First-principles data

CoSi2 (space group No. 225), Cd diffusion via vacancies, replacing silicon, with a silicon-site vacancy as its partner; PBEsol on r2SCAN geometries (remark: not checked against measurements; a structure wasn't relaxed in its final electronic state; the host rearranges differently round the pair and the lone vacancy); solute-vacancy binding energy (positive if they attract): 0.98 eV
NiAl (space group No. 221), Sc diffusion via vacancies, replacing nickel, with a nickel-site vacancy as its partner; r²SCAN (remark: not checked against measurements); solute-vacancy binding energy (positive if they attract): 0.21 eV
MoN (space group Pnma), Li migration by the vacancy mechanism, on Mo's site, paired with a vacancy of Mo, axes b < c < a; r²SCAN (remark: not checked against measurements; the perfect host can distort, which makes this less sure; a structure wasn't relaxed in its final electronic state); solute-vacancy binding energy (positive if they attract): -0.01 eV
MoC (space group P-6m2), V migration by the vacancy mechanism, on Mo's site, paired with a vacancy of Mo; r²SCAN (remark: not checked against measurements); solute-vacancy binding energy (positive if they attract): 0.12 eV
ZrSi2 (space group Cmcm), Ca migration by the vacancy mechanism, on Si's site, paired with a vacancy of Si, axes c < a < b; RPBE on r2SCAN geometries (remark: not checked against measurements); solute-vacancy binding energy (positive if they attract): 0.96 eV
NbN (space group No. 187), La diffusion via vacancies, replacing niobium, with a niobium-site vacancy as its partner; r²SCAN (remark: not checked against measurements); solute-vacancy binding energy (positive if they attract): 1.62 eV
Pd2Si (space group P-62m), Hf migration by the vacancy mechanism, on Pd's site, paired with a vacancy of Pd; RPBE on r2SCAN geometries (remark: not checked against measurements; the whole cell distorts, so it may depend on the cell's size); solute-vacancy binding energy (positive if they attract): 0.08 eV
CuAl2 (space group No. 140), Nb diffusion via vacancies, replacing aluminum, with an aluminum-site vacancy as its partner; PBEsol on r2SCAN geometries (remark: not checked against measurements); solute-vacancy binding energy (positive if they attract): 0.93 eV